DFT-r2SCAN run on Ir5Cr (P-62m) finished: sizes of spin moments (with spin-orbit coupling, Cr) = 2.20 μB
r2SCAN+U run on WLaBa2O6 (C2/m) finished: sizes of spin moments (with spin-orbit coupling, W) = 0.41 μB
DFT-r2SCAN run on Mo3PaCs2O12 (R-3m) finished: sizes of spin moments (with spin-orbit coupling, Mo) = 0.17 μB, net spin moment (with spin-orbit coupling) = 0.94 μB per formula unit
DFT-r2SCAN run on RhMnBi2O8 (Cmmm) finished: sizes of spin moments (with spin-orbit coupling, Mn) = 2.73 μB
r2SCAN+rVV10 run on PaLaRb2Te4 (P2/m) finished: sizes of spin moments (with spin-orbit coupling, Pa) = 1.41 μB
r2SCAN+rVV10 run on Tl3Pb2NpSe6 (C2/m) finished: sizes of spin moments (with spin-orbit coupling, Np) = 2.53 μB
DFT-r2SCAN run on CoHf5As3 (Pnma) finished: sizes of spin moments (with spin-orbit coupling, Co) = 0.33 μB
r2SCAN+U+rVV10 run on TiTl2CsI6 (P1) finished: sizes of spin moments (with spin-orbit coupling, Ti) = 0.97 μB, net spin moment (with spin-orbit coupling) = 1.00 μB per formula unit
r2SCAN+U run on VZnTlF6 (Imma) finished: sizes of spin moments (with spin-orbit coupling, V) = 1.52 μB
DFT-r2SCAN run on Al2W3V3 (Pmm2) finished: sizes of spin moments (with spin-orbit coupling, V) = 0.16 μB, net spin moment (with spin-orbit coupling) = 0.61 μB per formula unit
DFT-r2SCAN run on ZnPtCoTi (F-43m) finished: sizes of spin moments (with spin-orbit coupling, Co) = 1.60 μB
r2SCAN+rVV10 run on CeTl3Te3 (P21/m) finished: sizes of spin moments (with spin-orbit coupling, Ce) = 1.04 μB